1. LuBO3 (P31): DFT-r2SCAN strain ε of the best symmetry-retaining coincidence lattice with GaN(0001) 0.4 %, minimal coincident interface area (MCIA) with GaN(0001) at 2% tolerance 35 Å², epitaxial strain on GaN(0001) (best simple symmetry-preserving lattice match) 0.4 %, epitaxial strain on GaN(0001) (best simple match) 0.4 %